CaCoSi (space group P4/nmm, tetragonal) | DFT (LDA) (remark: doubtful: it includes the strain energy of another functional's geometry) | energy of formation -0.53 eV per atom